RhRbTe2 (space group R3m) / SCAN / formation energy per atom: -0.72 eV atom⁻¹